Compound, Symmetry, Method, Remark, Enthalpy of mixing ΔH_mix from the C2 end members SnSi3O8 and SnGe3O8 [meV per atom]
monoclinic ordered Sn0.25Si0.25Ge0.5O2, C2, r2SCAN+D3(BJ), doubtful: it includes the strain energy of another functional's geometry, 3.366